crystal  space group  theory  energy of mixing from IrRhZnAl and IrRhZnIn in the P-43m structure [meV/atom]
Ir4Rh4Zn4AlIn3  P-43m  HSE06  31.77